First-principles data

AuSn4 (001) grown on BaAg5 (0001) was studied in r2SCAN+rVV10, where its W_sep equals 1.41 J m-2, its shortest nearest-neighbor distance across the interface equals 2.72 Å and its work function of AuSn4 minus that of BaAg5 equals 1.40 eV.

Within r2SCAN+rVV10, rhombohedral BaTiO3 (11-20) grown on InSb (110) is found to have a W_sep of 0.60 J m-2, a shortest nearest-neighbor distance across the interface of 2.13 Å and an interface dipole of -0.65 eV.

Within r2SCAN+rVV10, YCu5 (10-10) grown on BaMoO3 (100) is found to have a W_sep of 2.73 J m-2, a shortest nearest-neighbor distance across the interface of 1.95 Å and a work function of YCu5 minus that of BaMoO3 of 0.17 eV.

Pd (110) grown on ThTe (110) was studied in r2SCAN+rVV10, where its W_sep equals 4.24 J m-2, its shortest nearest-neighbor distance across the interface equals 2.68 Å and its work function of Pd minus that of ThTe equals 2.27 eV.

Within r2SCAN+rVV10, YF3 (010) (β-YF3 structure) covered by La (001) (remark: this method failed a lab check: a work of adhesion's change between two substrates) is found to have a W_sep of 0.68 J m-2, a work of adhesion (capped at twice the metal surface energy) of 0.68 J m-2 and a contact angle of 101 degrees.

Within r2SCAN+rVV10, K (110) grown on Bi2Al4O9 (001) (remark: this method failed a lab check: work of separation) is found to have a W_sep of 1.13 J m-2.

SnTe (111) grown on RuAl2 (001) was studied in r2SCAN+rVV10, where its W_sep equals 1.46 J m-2, its shortest nearest-neighbor distance across the interface equals 2.60 Å and its interface dipole equals -0.18 eV.

Within r2SCAN+rVV10, LiGa (110) grown on ScPtSb (110) (remark: this method failed a lab check: work of separation) is found to have a W_sep of 2.25 J m-2.

Within r2SCAN+rVV10, TaN (10-10) (P-6m2) grown on B6P (10-11) (remark: this method failed a lab check: work of separation) is found to have a W_sep of 1.70 J m-2.

Within r2SCAN+rVV10, Os (10-10) grown on Ba3TiS5 (001) (remark: this method failed a lab check: work of separation) is found to have a W_sep of 1.54 J m-2.

Within r2SCAN+rVV10, PbSb2O6 (10-11) grown on SnTe (110) is found to have a W_sep of 0.66 J m-2, a shortest nearest-neighbor distance across the interface of 2.08 Å and an interface dipole of 0.38 eV.

ZrRh3 (110) grown on Hf5Si3 (10-10) was studied in r2SCAN+rVV10, where its W_sep equals 5.72 J m-2, its shortest nearest-neighbor distance across the interface equals 2.30 Å and its work function of ZrRh3 minus that of Hf5Si3 equals 0.65 eV.

Ti-terminated Ti5Si3 (0001) (Mn5Si3 structure) covered by W (110) was studied in r2SCAN+rVV10, where its W_sep equals 3.73 J m-2, its work of adhesion (capped at twice the metal surface energy) equals 3.73 J m-2, its contact angle equals 93 degrees and its interlayer distance at the interface equals 1.83 Å.

Within r2SCAN+rVV10, P-62m TaN(10-11) on P2/c GdTaO4(001) (remark: this method failed a lab check: work of separation) is found to have a W_sep of 1.95 J m-2.

Cu (110) grown on KNO3 (11-20) was studied in r2SCAN+rVV10 (remark: this method failed a lab check: work of separation), where its W_sep equals 0.44 J m-2.

Re(0001) on Nb2O5(111) (B-type pentoxide structure) was studied in r2SCAN+rVV10 (remark: this method failed a lab check: a work of adhesion's change between two substrates), where its W_sep equals 1.50 J m-2, its work of adhesion (capped at twice the metal surface energy) equals 1.50 J m-2 and its contact angle equals 122 degrees.

P63/mmc ZrNi3(0001) on Fd-3m YRh2(111) was studied in r2SCAN+rVV10, where its W_sep equals 3.88 J m-2, its shortest nearest-neighbor distance across the interface equals 2.51 Å and its work function of ZrNi3 minus that of YRh2 equals 1.33 eV.

Within r2SCAN+rVV10, InGaSb2 (100) [zincblende (110)] grown on Xe (100) is found to have a W_sep of 0.14 J m-2, a shortest nearest-neighbor distance across the interface of 4.14 Å and an interface dipole of 0.22 eV.

Imma MgB7(011) on F-43m SiC(110) was studied in r2SCAN+rVV10, where its W_sep equals 2.93 J m-2, its shortest nearest-neighbor distance across the interface equals 1.65 Å and its interface dipole equals 0.30 eV.

MnPd (101) grown on Hf (0001) was studied in r2SCAN+rVV10, where its W_sep equals 3.82 J m-2, its shortest nearest-neighbor distance across the interface equals 2.61 Å and its work function of MnPd minus that of Hf equals 0.13 eV.

Within r2SCAN+rVV10, Cs2O (10-14) grown on Sr3Sn2O7 (100) is found to have a W_sep of 0.81 J m-2, a shortest nearest-neighbor distance across the interface of 2.44 Å and an interface dipole of -1.29 eV.

P-43m Cu3TaTe4(110) on Fm-3m KBr(110) was studied in r2SCAN+rVV10, where its W_sep equals 0.51 J m-2, its shortest nearest-neighbor distance across the interface equals 2.32 Å and its interface dipole equals 1.01 eV.

CdP2 (100) grown on PrOBr (001) was studied in r2SCAN+rVV10, where its W_sep equals 0.24 J m-2, its shortest nearest-neighbor distance across the interface equals 3.19 Å and its interface dipole equals 0.41 eV.

Within r2SCAN+rVV10, Ir (111) grown on Cr2AlC (0001) is found to have a W_sep of 6.77 J m-2, a shortest nearest-neighbor distance across the interface of 2.62 Å and a work function of Ir minus that of Cr2AlC of 0.81 eV.

LiNbO3 (11−20) (lithium niobate structure) covered by In (101) was studied in r2SCAN+rVV10 (remark: this method failed a lab check: a work of adhesion's change between two substrates), where its W_sep equals 0.48 J m-2, its work of adhesion (capped at twice the metal surface energy) equals 0.48 J m-2 and its contact angle equals 94 degrees.

Within r2SCAN+rVV10, c-BN (110) grown on AlGaN2 (100) [wurtzite (11-20)] is found to have a W_sep of 1.26 J m-2, a shortest nearest-neighbor distance across the interface of 1.45 Å and an interface dipole of 0.98 eV.

Al2O3 (0001) (corundum structure) covered by Au (001) was studied in r2SCAN+rVV10 (remark: this method failed a lab check: a work of adhesion's change between two substrates), where its W_sep equals 0.98 J m-2, its work of adhesion (capped at twice the metal surface energy) equals 0.98 J m-2 and its contact angle equals 107 degrees. Experimentally, Au on Al2O3 (α) has a work of adhesion of 0.53 J/m² (solid metal, hydrogen atmosphere, high temperature, contact angle).

P63/mmc WS2(0001) on Pm-3m RbAu(110) was studied in r2SCAN+rVV10, where its W_sep equals 0.40 J m-2, its shortest nearest-neighbor distance across the interface equals 3.28 Å and its interface dipole equals 0.82 eV.

Within r2SCAN+rVV10, InSb (110) grown on ZrGeTe4 (010) is found to have a W_sep of 0.18 J m-2, a shortest nearest-neighbor distance across the interface of 2.80 Å and an interface dipole of -0.62 eV.

Within r2SCAN+rVV10, InS (010) grown on Mg2PN3 (100) is found to have a W_sep of 0.57 J m-2, a shortest nearest-neighbor distance across the interface of 2.44 Å and an interface dipole of 2.24 eV.

Within r2SCAN+rVV10, Pb2ZrTiO6 (110) [perovskite (100)] grown on PdSe2 (001) is found to have a W_sep of 0.63 J m-2, a shortest nearest-neighbor distance across the interface of 2.84 Å and an interface dipole of 0.15 eV.

Within r2SCAN+rVV10, Y(0001) on Ti-ended Ti2AlN(0001) (211 MAX structure) (remark: this method failed its lab check) is found to have a W_sep of 3.29 J m-2, a work of adhesion (capped at twice the metal surface energy) of 2.42 J m-2 and a contact angle of 0 degrees.